According to AM05, Fe3NiSb3As5 [Pm] has a magnetic moment of 0.08 μ_B/atom.
According to DFT-PBEsol, InGaS3 [R32] ((0001) biaxial strain, ε = +0.8%) has an a of 6.415 angstrom, a lattice parameter c of 16.92 angstrom, a mass per unit volume of 4.636 g/cc, a mean NN distance of 2.484 angstrom, a shortest bond length from Ga to its first coordination sphere of 2.431 angstrom and a first-shell Ga bond distance (max.) of 2.536 angstrom.
At the DFT-PBE level, CuAu-I ordered InGaAs2 ((001) biaxial strain, ε = +1.5%) shows a total energy per atom referenced to zero strain of 2.846 meV/atom and a mean biaxial stress (tension positive) of 1.169 GPa.
At the optB86b-vdW level, HfVTi2O8 [Cmm2] (remark: doubtful: the average over energy may be far from the value at the Fermi level itself, and can even change the other way) shows a mean density of states in a window of roughly ±0.4 eV centred on E_F of 0.281 states/eV per atom.
According to DFT-PBEsol, LuIn3 [Pm-3m] (remark: without LO-TO splitting) has an ω_max(Γ) of 143 cm-1.
According to DFT-PBEsol, VZr2NbSi4 [Pmm2] has a formation energy of -0.45 eV per atom.
At the DFT-PBEsol level, Pd3AuSn2 [P-3m1] (+1% strain applied along the [1-100] axis) shows an average volume per atom of 17.0 Å³/atom.
At the DFT-PBEsol level, phenacite-type Ge3N4 ((0001) biaxial strain, ε = -0.75%) shows a minimum optical phonon frequency ω_min at the Γ point (imaginary modes negative) of 104.8 cm-1 and a mean clamped-ion dielectric constant of 5.144.
According to DFT-PBE, Al4As3Sb [Pmm2] ((100) biaxial strain, ε = -0.8%) (remark: doubtful) has a static dielectric constant ε_0 of 12.3.
According to SCAN, Hf2ZrVO8 [Cmmm] (-3.6% biaxial strain in the (001) plane, other dimensions held) has a max. atomic spin moment m_s of 0.961 μ_B.
According to DFT-PBEsol, L11 NiCu (at p = 3 GPa) (remark: doubtful) has a magnetic moment of 0.04 μ_B/atom.
According to PET-MAD-S 1.6 (machine-learned potential), PbCa2F6 [P-3m1] has a minimum optical phonon frequency ω_min at the Γ point (imaginary modes negative) of 69.53 cm-1.
At the DFT-PBEsol level, GeSiN2O [Cc] shows a minimum optical phonon frequency ω_min at the Γ point (imaginary modes negative) of 163.7 cm-1.
At the DFT-PBE level, WMoRu6 [P-6m2] (+2% uniaxial strain along [0001]) shows an average volume per atom of 14.4 Å³/atom.
According to DFT (r2SCAN), ZrPdTe2S2 [P2/m] has a formation energy of -0.73 eV per atom.
According to rVV10, WRe3Se5Te3 [P3m1] has a mean density of states in a window of roughly ±0.4 eV centred on E_F of 0.649 states/eV per atom, a spin polarization P close to the Fermi level of 16.27 % and a max. atomic spin moment m_s of 0.397 μ_B.